Calculated properties

Compound & Case & Functional & Remark & Result \\
\hline
amorphous In-Ga-Zn-O (In:Ga:Zn = 3:1:1) & metal with a share of the trapped electrons at an O vacancy holding one H (charge -1; with two electrons trapped on metals) & r²SCAN ΔSCF & not checked against measurements; a learned potential made the glass; most sites may ionize in a larger cell; some sites aren't minima in HSE06; some sites include a lasting rearrangement of the glass; most sites are probably less stable than at charge +1 & 1σ of the Ga 2p CLS (N = 14 sites with Ga as that atom) 0.31 eV \\
amorphous In-Ga-Zn-O (In:Ga:Zn = 2:1:2) & metal atom (of those within 4 Å) whose 1s level changes most at an O vacancy (charge +2) & LAK ΔSCF on r²SCAN geometries & not checked against measurements; a learned potential made the glass; some sites include a lasting rearrangement of the glass & 1σ of the Ga 2p CLS (N = 4 sites with Ga as that atom) 0.19 eV; 1σ of the In 3d CLS (N = 15 sites with In as that atom) 0.26 eV; 1σ of the Zn 2p CLS (N = 12 sites with Zn as that atom) 0.56 eV \\
amorphous ternary oxide containing gallium and zinc in a mole ratio of 1 to 5 & metal with a share of the trapped electrons at an O vacancy holding one H (charge -1; with two electrons trapped on metals) & r²SCAN ΔSCF & not checked against measurements; a learned potential made the glass; some sites may ionize in a larger cell; most sites are probably less stable than at charge +1 & 1σ of the Ga 2p CLS (N = 14 sites with Ga as that atom) 0.24 eV \\
amorphous ternary oxide containing indium and gallium in a mole ratio of 3 to 1 & nearest metal to an H on metal at an O vacancy holding one H (charge -1; with two electrons trapped on metals) & HSE06 ΔSCF on r²SCAN geometries & not checked against measurements; a learned potential made the glass; most sites may ionize in a larger cell; some sites aren't minima in HSE06; some sites include a lasting rearrangement of the glass; most sites are probably less stable than at charge +1 & 1σ of the Ga 2p CLS (N = 7 sites with Ga as that atom) 0.14 eV \\